Relaxed structures from a DFT study of these cases:
- a Si vacancy with added H near the interface of Si4O5N2 on Si(001)
- a Si vacancy near the interface of Si4O5N2 on Si(001)

They can include metastable forms and reference structures, such as a clean host or a free molecule. Learned potentials proposed many of the starting structures, and made any amorphous part.

A periodic cell (H7N22O54Si153, charge -3), relaxed in r2SCAN:
236
Lattice="11.5491 0 0 0 11.5491 0 -0.5436 -0.5228 28.8671" pbc="T T T"
O 10.901 7.3 0.153
O 0.407 11.331 0.248
O 3.298 11.315 0.291
Si 10.314 11.42 0.496
Si 2.196 3.559 0.646
Si 9.288 3.838 0.577
O 5.152 6.021 0.58
Si 4.566 7.528 0.641
Si 4.938 11.252 0.63
Si 5.194 3.284 0.827
Si 9.459 7.451 1.011
Si 2.269 7.581 1.013
Si 1.843 11.344 1.1
Si 9.554 1.779 1.799
O 5.564 8.082 1.798
Si 5.468 5.231 2.034
Si 1.779 5.515 2.011
Si 9.544 9.588 1.956
Si 5.482 1.452 2.123
Si 1.826 1.823 2.207
Si 9.361 5.511 2.226
Si 5.536 9.664 2.282
Si 1.814 9.421 2.372
Si 7.577 1.718 3.245
Si 11.348 1.845 3.398
Si 7.378 5.601 3.421
Si 11.39 5.554 3.417
Si 7.614 9.643 3.39
Si 3.637 5.551 3.491
Si 11.333 9.447 3.511
Si 3.686 1.719 3.611
Si 3.687 9.555 3.731
Si 7.479 3.64 4.739
Si 7.495 7.601 4.719
Si 7.581 -0.07 4.816
Si 11.368 3.693 4.849
Si 11.345 7.487 4.817
Si 11.359 11.437 4.788
Si 3.685 3.678 4.906
Si 3.684 7.501 4.875
Si 3.639 11.44 5.041
Si 9.402 7.515 6.148
Si 1.734 3.674 6.234
Si 5.625 3.67 6.219
Si 9.407 3.689 6.161
Si 1.725 7.522 6.194
Si 5.628 7.541 6.186
Si 5.65 11.413 6.22
Si 9.471 11.424 6.2
Si 1.668 11.418 6.255
Si 9.418 5.612 7.544
Si 1.705 9.459 7.543
Si 5.605 9.467 7.547
Si 9.438 9.458 7.514
Si 1.72 1.77 7.611
Si 5.61 1.757 7.587
Si 9.45 1.783 7.567
Si 1.735 5.614 7.582
Si 5.628 5.615 7.56
Si 3.671 1.737 8.931
Si 7.524 1.751 8.929
Si 3.683 5.624 8.937
Si 11.349 5.615 8.937
Si 3.643 9.471 8.885
Si 7.527 9.458 8.907
Si 11.351 9.463 8.915
Si 11.36 1.765 8.962
Si 7.524 5.616 8.951
Si -0.176 -0.179 10.318
Si 7.523 -0.178 10.29
Si -0.175 3.681 10.308
Si 3.676 3.663 10.277
Si 7.504 3.663 10.279
Si -0.176 7.568 10.294
Si 3.645 7.578 10.286
Si 7.52 7.56 10.3
Si 3.656 11.36 10.294
Si 5.583 -0.192 11.64
Si 9.425 3.629 11.616
Si 5.573 7.63 11.634
Si 9.454 7.584 11.64
Si 9.44 -0.198 11.663
Si 1.765 3.658 11.658
Si 5.587 3.69 11.651
Si 1.738 7.541 11.694
Si 1.762 11.333 11.701
Si 9.475 5.587 12.854
Si 5.472 5.682 12.918
Si 1.75 1.728 13.047
Si 5.579 1.724 12.986
Si 9.419 1.718 13.023
Si 1.736 5.573 13.015
Si 1.8 9.436 13.132
Si 5.615 9.515 13.108
Si 9.473 9.477 13.09
Si 7.5 5.78 14.043
Si -0.238 5.504 14.296
Si -0.206 1.645 14.395
Si 7.476 1.715 14.382
Si 3.698 1.772 14.402
Si 3.631 5.751 14.43
Si -0.16 9.276 14.455
Si 7.565 9.583 14.512
Si 3.745 9.373 14.554
Si 7.313 3.855 15.279
Si 7.596 7.523 15.624
Si 11.206 3.566 15.743
Si 3.678 3.761 15.712
Si 0.117 7.299 15.701
Si 3.746 -0.138 15.806
Si -0.183 11.25 15.791
Si 7.627 -0.037 16.043
Si 3.63 7.503 16.048
Si 9.052 3.86 16.735
Si 9.614 7.087 16.708
Si 5.636 4.483 16.811
Si 1.705 3.409 16.924
Si 5.768 6.846 16.893
Si 1.758 0.028 17.027
H 1.718 1.723 16.968
Si 5.586 -0.04 17.306
N 9.3 5.423 17.385
Si 9.693 -0.041 17.456
H 1.811 7.905 17.499
O 8.314 2.764 17.795
O 1.232 8.343 18.174
O 5.372 10.133 18.245
N 5.658 1.356 18.437
O 6.053 3.972 18.366
N 9.756 7.635 18.408
O 10.259 1.125 18.526
O 1.949 3.672 18.532
O 6.257 7 18.491
O 9.479 10.26 18.483
Si 6.907 2.615 18.603
Si 9.675 6.011 18.909
Si 1.841 -0.013 19.391
Si 9.39 8.938 19.403
O 11.09 5.418 19.45
N 3.561 -0.072 19.631
O 3.392 8.705 19.63
Si 4.42 9.96 19.567
Si 1.765 8.499 19.674
Si 4.548 1.342 19.789
Si 7.121 7.077 19.846
Si 10.852 1.351 20.028
N 1.034 1.517 19.974
Si 1.918 3.057 20.039
N 7.799 8.676 20.013
O 7.409 2.331 20.115
N 8.465 5.928 20.106
N 1.193 10.094 20.174
N 3.482 2.547 20.582
O 1.315 7.148 20.574
O 7.561 -0.289 20.825
Si 0.432 5.741 20.758
O 10.362 9.069 20.767
O 5.409 9.731 20.834
O 10.56 0.055 20.947
O 10.143 2.547 20.88
O 1.344 4.349 20.945
H 6.15 6.857 20.922
Si 7.017 9.752 21.062
Si 7.052 1.2 21.235
Si -0.148 10.254 21.217
N 5.372 1.183 21.352
Si 9.013 5.666 21.698
N 10.753 5.899 22.007
H 2.9 0.536 22.094
Si 3.881 1.625 22.071
O 8.638 4.181 22.235
Si 9.258 2.694 22.252
O 8 1.677 22.459
O 8.105 6.703 22.557
O 7.318 9.283 22.605
O 0.438 10.422 22.736
Si 7.231 7.825 23.305
O 5.641 7.436 23.36
O 10.19 2.44 23.545
O 3.948 2.058 23.647
H 1.315 4.815 23.692
Si 10.959 6.182 23.695
O 10.801 7.768 24.056
Si 0.984 10.92 24.198
H 7.075 4.405 24.309
N 0.855 5.479 24.3
O 3.224 8.095 24.329
O 2.504 -0.053 24.366
O 9.657 5.556 24.455
O 0.069 0.595 24.712
Si 4.707 7.519 24.68
Si 3.578 1.05 24.912
Si 10.468 1.696 24.95
N 7.834 7.76 24.911
N 0.876 9.498 25.14
N 7.112 4.963 25.15
Si 8.386 6.098 25.308
Si 10.9 8.768 25.335
O 4.905 0.269 25.414
O 4.603 6.03 25.355
O 9.787 9.935 25.416
Si 2.196 8.514 25.54
O 9.183 0.934 25.579
N 5.375 8.624 25.813
O 10.937 2.831 25.981
Si 1.345 5.56 25.957
Si 7.055 8.837 26.028
N 7.266 10.558 26.013
O 3.025 1.964 26.123
Si 5.736 5.147 26.154
O 1.811 7.088 26.211
Si 8.892 11.028 26.237
O 2.479 4.482 26.372
O 2.965 9.397 26.638
Si 5.922 -0.081 26.653
O 10.869 7.925 26.707
N 5.098 3.678 26.777
N 8.866 6.163 26.933
Si 3.402 3.299 27.01
N 0.002 5.275 26.999
Si 4.452 9.102 27.172
O 6.48 1.303 27.281
Si -0.402 3.639 27.36
O 6.295 6.042 27.397
Si 10.452 6.523 27.422
O 7.451 8.385 27.542
O 9.228 11.023 27.821
Si 6.077 2.757 27.927
Si 7.626 6.799 27.949
N 5.099 10.536 27.877
O 0.745 2.848 28.159
O 4.355 7.869 28.189
O 7.454 3.442 28.425
O 9.908 3.627 28.358
H 1.205 7.316 28.526
N 3.194 2.994 28.713

A periodic cell (H7N22O54Si153, charge -2, net moment 1 μB), relaxed in r2SCAN:
236
Lattice="11.5491 0 0 0 11.5491 0 -0.5436 -0.5228 28.8671" pbc="T T T"
O 10.904 7.298 0.154
O 0.396 11.338 0.273
O 3.298 11.317 0.306
Si 10.302 11.418 0.493
Si 2.194 3.556 0.639
Si 9.292 3.842 0.577
O 5.15 6.021 0.583
Si 4.567 7.529 0.644
Si 4.94 11.25 0.626
Si 5.197 3.284 0.822
Si 9.461 7.447 1.003
Si 2.268 7.581 1.01
Si 1.841 11.344 1.108
Si 9.555 1.782 1.806
O 5.557 8.075 1.815
Si 5.467 5.232 2.035
Si 1.781 5.516 2.009
Si 9.543 9.581 1.956
Si 5.481 1.454 2.125
Si 1.828 1.823 2.214
Si 9.361 5.514 2.229
Si 5.531 9.66 2.285
Si 1.811 9.418 2.372
Si 7.577 1.714 3.256
Si 11.348 1.847 3.405
Si 7.378 5.6 3.422
Si 11.393 5.55 3.419
Si 7.61 9.644 3.391
Si 3.636 5.55 3.494
Si 11.331 9.446 3.51
Si 3.687 1.717 3.618
Si 3.682 9.554 3.733
Si 7.484 3.64 4.738
Si 7.492 7.601 4.714
Si 7.577 -0.074 4.82
Si 11.347 7.486 4.811
Si 11.356 11.437 4.786
Si 3.688 3.677 4.908
Si 11.37 3.693 4.854
Si 3.686 7.499 4.871
Si 3.635 11.438 5.044
Si 9.402 7.515 6.141
Si 1.737 3.671 6.236
Si 5.629 3.664 6.217
Si 9.408 3.689 6.163
Si 1.726 7.52 6.19
Si 5.628 7.54 6.185
Si 5.648 11.411 6.221
Si 9.47 11.427 6.199
Si 1.663 11.419 6.255
Si 9.415 5.614 7.546
Si 1.703 9.458 7.54
Si 5.605 9.464 7.55
Si 9.439 9.457 7.513
Si 1.718 1.768 7.614
Si 5.611 1.755 7.589
Si 9.449 1.783 7.571
Si 1.737 5.613 7.582
Si 5.635 5.613 7.559
Si 3.671 1.736 8.93
Si 7.523 1.75 8.933
Si 3.687 5.621 8.931
Si 11.349 5.617 8.936
Si 3.642 9.472 8.88
Si 7.528 9.456 8.907
Si 11.352 9.462 8.913
Si 11.36 1.765 8.964
Si 7.525 5.615 8.954
Si -0.175 -0.18 10.315
Si 7.524 -0.18 10.289
Si -0.177 3.681 10.306
Si 3.677 3.662 10.274
Si 7.506 3.664 10.28
Si -0.175 7.568 10.292
Si 3.649 7.577 10.278
Si 7.521 7.559 10.301
Si 3.656 11.359 10.291
Si 5.583 -0.195 11.64
Si 9.426 3.63 11.617
Si 5.587 3.689 11.65
Si 5.571 7.631 11.636
Si 9.456 7.582 11.643
Si 9.441 -0.198 11.662
Si 1.765 3.659 11.655
Si 1.741 7.54 11.69
Si 1.762 11.332 11.699
Si 9.479 5.585 12.858
Si 5.474 5.681 12.916
Si 1.749 1.728 13.044
Si 5.582 1.723 12.984
Si 9.422 1.718 13.021
Si 1.739 5.573 13.012
Si 1.803 9.435 13.129
Si 5.612 9.515 13.112
Si 9.471 9.478 13.088
Si 7.501 5.783 14.041
Si -0.231 5.502 14.298
Si -0.205 1.643 14.392
Si 7.478 1.714 14.378
Si 3.699 1.771 14.398
Si 3.632 5.751 14.424
Si -0.158 9.279 14.447
Si 7.565 9.586 14.511
Si 3.743 9.373 14.556
Si 7.316 3.857 15.273
Si 7.596 7.526 15.621
Si 11.208 3.562 15.743
Si 3.682 3.759 15.709
Si 0.112 7.303 15.694
Si 3.745 -0.136 15.804
Si -0.184 11.25 15.789
Si 7.626 -0.033 16.044
Si 3.631 7.498 16.045
Si 9.052 3.862 16.735
Si 9.612 7.091 16.713
Si 5.641 4.482 16.809
Si 1.71 3.405 16.926
Si 5.771 6.848 16.893
Si 1.754 0.027 17.028
H 1.722 1.72 16.962
Si 5.584 -0.036 17.307
N 9.302 5.425 17.382
Si 9.692 -0.04 17.459
H 1.788 7.896 17.5
O 8.313 2.762 17.787
O 1.225 8.36 18.168
O 5.367 10.134 18.237
N 5.657 1.359 18.434
O 6.056 3.973 18.361
N 9.756 7.636 18.407
O 10.261 1.126 18.523
O 1.953 3.67 18.529
O 6.259 6.997 18.488
O 9.474 10.258 18.476
Si 6.908 2.615 18.602
Si 9.675 6.011 18.91
Si 1.841 -0.008 19.397
O 11.09 5.418 19.447
Si 9.388 8.939 19.404
N 3.56 -0.069 19.626
O 3.389 8.708 19.62
Si 4.419 9.961 19.564
Si 1.762 8.503 19.67
Si 4.549 1.344 19.79
Si 7.12 7.077 19.847
Si 10.852 1.354 20.028
N 1.034 1.521 19.971
Si 1.92 3.06 20.041
N 7.798 8.676 20.012
O 7.412 2.33 20.111
N 8.464 5.927 20.105
N 1.192 10.099 20.173
N 3.483 2.549 20.582
O 1.313 7.151 20.564
O 7.561 -0.29 20.822
Si 0.431 5.743 20.755
O 10.362 9.071 20.764
O 5.408 9.731 20.828
O 10.559 0.058 20.944
O 10.144 2.551 20.877
O 1.346 4.352 20.941
H 6.146 6.856 20.92
Si 7.016 9.752 21.062
Si 7.054 1.2 21.234
Si -0.149 10.257 21.218
N 5.373 1.184 21.351
Si 9.013 5.666 21.699
N 10.754 5.901 22.005
H 2.904 0.538 22.094
Si 3.883 1.628 22.073
O 8.639 4.182 22.236
Si 9.259 2.695 22.251
O 8.002 1.677 22.457
O 8.105 6.703 22.557
O 7.316 9.283 22.604
O 0.436 10.424 22.737
Si 7.231 7.826 23.305
O 5.641 7.435 23.362
O 10.193 2.44 23.543
O 3.949 2.059 23.649
H 1.312 4.809 23.693
Si 10.961 6.182 23.693
O 10.802 7.767 24.058
Si 0.984 10.921 24.198
H 7.074 4.404 24.31
N 0.857 5.478 24.3
O 3.224 8.098 24.333
O 2.504 -0.052 24.367
O 9.659 5.555 24.455
O 0.069 0.595 24.717
Si 4.707 7.519 24.68
Si 3.577 1.049 24.912
Si 10.466 1.695 24.947
N 7.834 7.759 24.912
N 0.876 9.499 25.142
N 7.113 4.96 25.153
Si 8.388 6.097 25.305
Si 10.901 8.768 25.335
O 4.904 0.269 25.417
O 4.602 6.03 25.359
O 9.787 9.933 25.42
Si 2.196 8.514 25.542
O 9.18 0.935 25.578
N 5.375 8.622 25.817
O 10.928 2.831 25.985
Si 1.346 5.56 25.955
Si 7.056 8.835 26.028
N 7.265 10.557 26.017
O 3.027 1.962 26.128
Si 5.736 5.148 26.153
O 1.811 7.088 26.213
Si 8.891 11.029 26.233
O 2.479 4.482 26.377
O 2.963 9.392 26.647
Si 5.923 -0.081 26.652
O 10.87 7.926 26.71
N 5.099 3.678 26.78
N 8.867 6.161 26.933
Si 3.402 3.298 27.008
N 0.005 5.274 27.001
Si 4.453 9.102 27.173
O 6.48 1.301 27.289
Si -0.403 3.64 27.357
O 6.293 6.038 27.402
Si 10.453 6.523 27.419
O 7.452 8.384 27.544
O 9.225 11.027 27.822
Si 6.08 2.758 27.923
Si 7.625 6.797 27.943
N 5.099 10.536 27.879
O 0.739 2.84 28.161
O 4.363 7.876 28.203
O 7.454 3.439 28.437
O 9.915 3.634 28.37
H 1.207 7.311 28.522
N 3.194 2.993 28.717

A periodic cell (H7N22O54Si153, charge -1), relaxed in r2SCAN:
236
Lattice="11.5491 0 0 0 11.5491 0 -0.5436 -0.5228 28.8671" pbc="T T T"
O 10.915 7.281 0.101
O 3.315 11.332 0.327
O 0.415 11.362 0.306
Si 9.308 3.833 0.537
Si 10.317 11.412 0.504
O 5.16 6.037 0.598
Si 4.958 11.257 0.624
Si 2.194 3.581 0.669
Si 4.588 7.55 0.657
Si 5.18 3.294 0.822
Si 9.486 7.449 0.967
Si 2.291 7.608 1.028
Si 1.862 11.368 1.133
Si 9.583 1.794 1.808
O 5.578 8.089 1.835
Si 5.489 5.243 2.039
Si 1.82 5.546 2.042
Si 9.582 9.573 1.963
Si 5.499 1.47 2.133
Si 1.863 1.844 2.248
Si 9.413 5.518 2.199
Si 5.561 9.678 2.292
Si 1.848 9.444 2.399
Si 7.604 1.737 3.267
Si 11.375 1.874 3.419
Si 7.425 5.611 3.407
Si 11.425 5.576 3.431
Si 7.645 9.664 3.399
Si 3.682 5.577 3.525
Si 11.366 9.47 3.527
Si 3.726 1.739 3.65
Si 3.725 9.589 3.761
Si 7.531 3.668 4.746
Si 7.533 7.617 4.71
Si 11.395 -0.082 4.799
Si 7.616 -0.047 4.832
Si 11.387 7.513 4.824
Si 3.738 3.703 4.94
Si 11.41 3.722 4.867
Si 3.736 7.533 4.894
Si 3.686 -0.078 5.086
Si 9.443 7.553 6.148
Si 9.513 -0.079 6.212
Si 5.688 3.696 6.247
Si 9.453 3.728 6.177
Si 1.769 7.555 6.203
Si 5.683 7.576 6.205
Si 1.702 -0.087 6.279
Si 5.707 -0.089 6.268
Si 1.777 3.708 6.254
Si 9.489 9.5 7.524
Si 1.763 1.813 7.643
Si 9.506 1.827 7.591
Si 1.783 5.654 7.601
Si 5.695 5.654 7.588
Si 9.463 5.657 7.559
Si 1.747 9.497 7.556
Si 5.67 9.5 7.584
Si 5.69 1.807 7.656
Si 3.736 5.667 8.944
Si -0.153 9.509 8.929
Si 3.689 9.52 8.893
Si 7.6 9.509 8.942
Si -0.145 1.819 8.999
Si 3.718 1.798 8.962
Si 7.626 1.814 9.007
Si -0.154 5.669 8.954
Si 7.591 5.667 8.982
Si -0.13 -0.135 10.337
Si 3.7 -0.14 10.304
Si 7.606 -0.137 10.346
Si -0.13 3.744 10.338
Si 3.723 3.728 10.312
Si -0.124 7.62 10.313
Si 3.703 7.628 10.289
Si 7.609 7.607 10.331
Si 7.622 3.753 10.354
Si 5.631 -0.129 11.646
Si 5.643 7.69 11.625
Si 9.526 -0.152 11.744
Si 1.801 -0.149 11.715
Si 1.797 3.729 11.696
Si 5.664 3.737 11.652
Si 9.54 3.765 11.746
Si 1.791 7.598 11.703
Si 9.54 7.632 11.713
Si 5.612 5.737 12.881
Si 5.603 1.783 12.998
Si 1.762 1.792 13.065
Si 9.467 1.798 13.062
Si 1.813 5.652 13.056
Si 9.673 5.732 13.073
Si 1.86 9.498 13.133
Si 5.684 9.571 13.094
Si 9.555 9.494 13.186
Si 7.593 5.833 14.088
Si 3.771 5.772 14.346
Si 7.498 1.746 14.383
Si -0.183 1.751 14.438
Si 3.708 1.842 14.403
Si 3.81 9.445 14.51
Si 7.596 9.638 14.533
Si 0.018 5.681 14.608
Si -0.033 9.405 14.565
Si 7.311 3.881 15.27
Si 3.743 -0.086 15.749
Si 3.64 3.833 15.695
Si 7.561 7.589 15.653
Si -0.208 -0.176 15.819
Si -0.274 3.61 15.861
Si 3.61 7.536 15.898
Si 7.609 0.002 16.063
Si 0.232 7.653 16.182
Si 9.03 3.865 16.736
Si 5.609 4.484 16.788
Si 9.56 7.155 16.826
H 1.782 1.705 16.95
Si 5.692 6.851 16.902
Si 1.755 0.212 16.956
Si 1.716 4.11 17.055
Si 5.537 -0.016 17.277
N 9.202 5.461 17.346
H 1.578 5.566 17.328
Si 9.635 -0.08 17.501
O 0.925 8.129 17.691
O 8.266 2.788 17.804
O 5.28 10.115 18.128
O 6 3.961 18.338
N 5.591 1.337 18.44
O 2.104 3.472 18.515
O 6.137 6.971 18.501
N 9.698 7.57 18.531
O 9.407 10.17 18.463
O 10.154 1.068 18.583
Si 6.848 2.602 18.608
Si 9.533 5.923 18.926
Si 1.504 8.406 19.199
O 3.144 8.691 19.167
Si 1.752 -0.048 19.275
O 10.908 5.205 19.405
Si 4.256 9.875 19.39
Si 9.29 8.899 19.473
N 3.464 -0.136 19.587
Si 4.472 1.265 19.799
Si 7.003 7.011 19.865
N 0.993 9.997 19.854
N 0.97 1.453 19.957
Si 1.889 2.975 20.028
N 7.689 8.606 20.016
Si 10.799 1.294 20.069
O 7.338 2.288 20.116
N 8.317 5.83 20.101
O 1.124 7.076 20.175
N 3.425 2.465 20.623
Si 0.325 5.665 20.622
O 5.225 9.558 20.667
O 7.413 -0.373 20.756
O 10.265 9.029 20.818
O 10.091 2.492 20.912
O 1.279 4.313 20.85
H 6.026 6.791 20.934
O 10.536 -0.009 20.987
Si 6.825 9.681 21.001
Si -0.155 10.175 21.13
Si 6.98 1.129 21.216
N 5.304 1.084 21.355
Si 8.933 5.615 21.686
N 10.696 5.875 21.932
H 2.86 0.452 22.12
Si 3.827 1.551 22.09
O 8.564 4.136 22.24
Si 9.183 2.645 22.264
O 7.95 1.587 22.432
O 8.053 6.693 22.525
O 7.112 9.247 22.557
O 0.611 10.321 22.58
Si 7.151 7.795 23.277
O 5.584 7.339 23.371
O 10.094 2.446 23.578
H 1.304 4.837 23.623
Si 10.924 6.171 23.625
O 3.907 2.02 23.655
O 10.758 7.759 23.985
Si 1.005 10.854 24.089
N 0.821 5.471 24.246
H 7.019 4.405 24.296
O 3.199 8.074 24.329
O 2.496 -0.097 24.39
O 9.623 5.553 24.404
O 0.015 0.511 24.505
Si 4.671 7.489 24.693
Si 3.559 1.017 24.924
Si 10.486 1.637 24.911
N 7.795 7.757 24.873
N 7.078 4.959 25.14
N 0.855 9.462 25.078
Si 8.358 6.095 25.267
Si 10.879 8.738 25.279
O 4.905 0.261 25.417
O 4.559 6.02 25.407
O 9.766 9.898 25.412
Si 2.165 8.483 25.531
O 9.227 0.907 25.626
N 5.35 8.621 25.803
Si 1.319 5.527 25.905
O -0.468 2.716 25.952
Si 7.035 8.832 26.003
N 7.263 10.555 26.018
O 3.02 1.923 26.154
Si 5.716 5.139 26.163
O 1.791 7.048 26.195
Si 8.897 10.998 26.245
O 2.444 4.438 26.34
Si 5.924 -0.081 26.649
O 10.871 7.879 26.644
O 2.925 9.356 26.653
N 5.081 3.666 26.784
N -0.024 5.224 26.947
N 8.847 6.154 26.894
Si 3.383 3.283 27
Si 4.43 9.104 27.161
O 6.481 1.299 27.301
Si -0.4 3.584 27.31
O 6.285 6.021 27.414
Si 10.441 6.488 27.365
O 7.44 8.375 27.518
O 9.234 10.973 27.837
Si 6.06 2.752 27.928
Si 7.622 6.793 27.919
N 5.084 10.539 27.87
O 0.691 2.851 28.238
O 9.834 3.547 28.215
O 4.379 7.894 28.216
O 7.4 3.449 28.504
H 1.215 7.32 28.541
N 3.175 3.011 28.722

A periodic cell (H7N22O54Si153, charge -1), relaxed in r2SCAN:
236
Lattice="11.5491 0 0 0 11.5491 0 -0.5436 -0.5228 28.8671" pbc="T T T"
O 10.907 7.297 0.153
O 0.391 11.342 0.291
O 3.301 11.316 0.318
Si 10.296 11.416 0.492
Si 2.194 3.552 0.637
Si 9.296 3.844 0.577
O 5.151 6.019 0.586
Si 4.569 7.528 0.647
Si 4.944 11.247 0.625
Si 5.199 3.283 0.819
Si 9.463 7.443 0.998
Si 2.268 7.579 1.009
Si 1.841 11.342 1.114
Si 9.557 1.783 1.81
O 5.554 8.067 1.827
Si 5.468 5.231 2.035
Si 1.784 5.514 2.01
Si 9.544 9.574 1.955
Si 5.482 1.454 2.128
Si 1.831 1.821 2.22
Si 9.365 5.515 2.232
Si 5.529 9.655 2.286
Si 1.811 9.413 2.373
Si 7.579 1.709 3.264
Si 11.35 1.846 3.41
Si 11.397 5.545 3.422
Si 7.38 5.596 3.423
Si 7.611 9.641 3.391
Si 3.639 5.545 3.498
Si 11.332 9.443 3.51
Si 3.69 1.713 3.624
Si 3.681 9.551 3.735
Si 7.49 3.637 4.738
Si 7.49 7.598 4.71
Si 7.577 -0.08 4.821
Si 11.35 7.483 4.809
Si 11.356 11.433 4.785
Si 3.691 3.673 4.912
Si 11.373 3.691 4.858
Si 3.689 7.496 4.87
Si 3.634 11.433 5.046
Si 9.403 7.512 6.137
Si 1.74 3.667 6.238
Si 5.634 3.655 6.217
Si 9.41 3.686 6.165
Si 1.728 7.515 6.187
Si 5.629 7.535 6.184
Si 5.648 11.406 6.222
Si 9.47 11.425 6.199
Si 1.663 11.417 6.256
Si 9.413 5.612 7.548
Si 1.704 9.454 7.538
Si 9.44 9.453 7.513
Si 5.614 1.748 7.592
Si 1.718 1.764 7.615
Si 9.449 1.78 7.574
Si 1.739 5.61 7.582
Si 5.641 5.608 7.559
Si 5.608 9.457 7.553
Si 3.672 1.732 8.93
Si 7.525 1.744 8.939
Si 3.69 5.616 8.925
Si 11.35 5.615 8.935
Si 7.53 9.449 8.909
Si 3.643 9.468 8.878
Si 11.354 9.457 8.91
Si 11.361 1.76 8.965
Si 7.526 5.611 8.958
Si -0.173 -0.186 10.313
Si -0.179 3.676 10.302
Si 3.678 3.659 10.271
Si 7.506 3.661 10.281
Si -0.175 7.564 10.291
Si 3.652 7.573 10.273
Si 7.522 7.553 10.307
Si 3.658 11.354 10.288
Si 7.528 11.36 10.291
Si 5.584 -0.2 11.639
Si 9.426 3.624 11.615
Si 1.765 3.655 11.65
Si 5.585 3.687 11.649
Si 5.567 7.627 11.642
Si 9.446 -0.208 11.664
Si 1.743 7.535 11.685
Si 9.461 7.575 11.65
Si 1.763 11.326 11.697
Si 9.479 5.575 12.862
Si 5.473 5.676 12.921
Si 1.747 1.725 13.037
Si 5.585 1.72 12.98
Si 9.419 1.712 13.015
Si 1.737 5.567 13.007
Si 1.807 9.43 13.127
Si 5.61 9.516 13.117
Si 9.475 9.47 13.097
Si 7.502 5.782 14.041
Si -0.226 5.492 14.299
Si -0.208 1.633 14.382
Si 7.479 1.709 14.376
Si 3.699 1.766 14.387
Si 3.624 5.748 14.422
Si -0.147 9.267 14.449
Si 7.565 9.587 14.512
Si 3.739 9.371 14.56
Si 7.319 3.852 15.268
Si 7.597 7.527 15.62
Si 11.198 3.543 15.742
Si 3.692 3.747 15.705
Si 0.112 7.286 15.702
Si 3.746 -0.13 15.801
Si -0.194 11.247 15.785
Si 7.622 -0.032 16.046
Si 3.633 7.495 16.047
Si 9.045 3.86 16.739
Si 9.61 7.088 16.718
Si 5.649 4.48 16.81
Si 1.712 3.416 16.923
Si 5.774 6.849 16.896
Si 1.74 0.063 17.023
H 1.718 1.716 16.957
Si 5.581 -0.03 17.311
N 9.295 5.423 17.38
Si 9.688 -0.039 17.464
H 1.77 7.936 17.477
O 8.308 2.759 17.785
O 1.238 8.452 18.131
O 5.357 10.138 18.231
N 5.652 1.365 18.433
O 6.058 3.976 18.36
N 9.757 7.634 18.408
O 10.263 1.127 18.521
O 1.956 3.657 18.518
O 6.26 6.995 18.486
O 9.472 10.255 18.472
Si 6.907 2.615 18.607
Si 9.666 6.008 18.912
Si 1.837 0.011 19.411
O 11.081 5.408 19.439
Si 9.385 8.938 19.406
N 3.556 -0.061 19.62
O 3.383 8.716 19.617
Si 4.415 9.967 19.565
Si 1.754 8.527 19.651
Si 4.548 1.35 19.794
Si 7.116 7.078 19.852
Si 10.846 1.362 20.032
N 1.03 1.534 19.973
Si 1.921 3.068 20.046
N 7.795 8.677 20.011
O 7.41 2.332 20.113
N 8.458 5.928 20.106
N 1.185 10.117 20.167
O 1.296 7.164 20.516
N 3.483 2.555 20.583
Si 0.425 5.753 20.742
O 7.559 -0.286 20.82
O 10.362 9.078 20.761
O 5.406 9.738 20.825
O 10.555 0.066 20.947
O 10.137 2.559 20.876
O 1.352 4.37 20.926
H 6.137 6.86 20.921
Si 7.014 9.756 21.063
Si 7.053 1.202 21.239
Si -0.154 10.265 21.22
N 5.371 1.188 21.351
Si 9.013 5.671 21.701
N 10.756 5.91 21.999
H 2.899 0.547 22.093
Si 3.883 1.633 22.078
O 8.639 4.188 22.239
Si 9.257 2.7 22.256
O 8 1.681 22.46
O 8.106 6.711 22.554
O 7.314 9.287 22.604
O 0.438 10.426 22.735
Si 7.231 7.83 23.306
O 5.642 7.438 23.363
O 10.193 2.443 23.544
O 3.951 2.061 23.654
H 1.326 4.824 23.689
Si 10.964 6.186 23.691
O 10.803 7.771 24.055
Si 0.985 10.922 24.199
H 7.073 4.405 24.308
N 0.859 5.481 24.299
O 3.224 8.099 24.336
O 2.505 -0.051 24.367
O 9.661 5.558 24.45
O 0.069 0.596 24.715
Si 4.707 7.52 24.681
Si 3.578 1.049 24.915
Si 10.467 1.695 24.947
N 7.836 7.76 24.913
N 0.878 9.501 25.143
N 7.115 4.96 25.152
Si 8.39 6.098 25.302
Si 10.902 8.77 25.334
O 4.905 0.271 25.421
O 4.602 6.03 25.359
O 9.788 9.934 25.422
Si 2.196 8.515 25.545
O 9.18 0.937 25.579
N 5.377 8.621 25.82
O 10.93 2.829 25.986
Si 1.348 5.562 25.955
Si 7.058 8.835 26.03
N 7.266 10.557 26.02
O 3.028 1.961 26.133
Si 5.737 5.148 26.152
O 1.813 7.088 26.218
Si 8.892 11.03 26.231
O 2.48 4.482 26.382
Si 5.925 -0.08 26.652
O 10.871 7.926 26.709
O 2.964 9.391 26.653
N 5.1 3.678 26.783
N 8.868 6.159 26.932
Si 3.403 3.299 27.007
N 0.007 5.273 27.002
Si 4.455 9.101 27.173
O 6.483 1.3 27.295
Si -0.402 3.64 27.356
O 6.293 6.036 27.405
Si 10.455 6.522 27.416
O 7.454 8.383 27.547
O 9.226 11.029 27.823
Si 6.083 2.759 27.92
Si 7.626 6.795 27.939
N 5.101 10.537 27.883
O 0.734 2.835 28.167
O 4.369 7.882 28.212
O 7.452 3.439 28.449
O 9.918 3.638 28.374
H 1.208 7.303 28.521
N 3.194 2.991 28.721
